Pd$_2$PtAg in P4/mmm, #123; HSE06 (remark: doubtful); near-Fermi-level density of states (DOS, window half-width ≈ 0.2 eV): 0.657 states/eV per atom; average v$_F$: 4.280 10⁵ m/s
Ta$_2$Si in I4/mcm, #140, biaxial ε$_∥$ = -1.5%, (001) plane; PBEsol; near-Fermi-level density of states (DOS, window half-width ≈ 0.2 eV): 0.528 states/eV per atom; direction-averaged in-plane stress σ$_{ip}$ (positive for tension): -5.402 GPa